First-principles data

Compound	Symmetry	System	experiment	Functional	Remark	Result
CuInCaS3	Cmcm	-	-	r²SCAN	-	ΔEf -1.12 eV atom⁻¹
PtCr	P4/mmm	-	PtCr (CuAu (L1_0) type, P4/mmm): ordered moment = 2.24 μB (for Cr, 298 K, neutron diffraction)	SOGGA	-	DOS within ~0.4 eV of EF 0.917 states/eV per atom; largest atomic spin magnetic moment 1.808 μB; MAE (positive for easy axis) 0.080 meV per atom; magnetocrystalline anisotropy energy per unit volume (positive values favor an easy axis) 0.971 MJ/m³; local orbital moment on the most magnetic species 0.010 μB
lead tetrafluoride	C2/c	-	-	r2SCAN+D3(BJ)	doubtful	harmonic mean of the directional hole effective masses 1.447 m_0
PdPtSi2	P2_1/m	(010) in-plane biaxial strain of +1.2%	-	PET-OMAD-S (machine-learned potential)	-	average volume per atom 14.8 Å³ per atom
Co6FeGe	P-6m2	-	-	HSE06	-	theoretical band gap Eg 0.00 eV
PtTi3S8	P-3m1	-	-	r2SCAN+D3(BJ)	-	average volume per atom 19.1 Å³ per atom
cesium uranate	Cmmm	uniaxial strain ∥ [100]: +1%	-	PBEsol+U	-	average volume per atom 26.3 Å³ per atom
Cd4SnSTe2Se2	C2/m	-	-	r²SCAN	-	ΔEf -0.50 eV atom⁻¹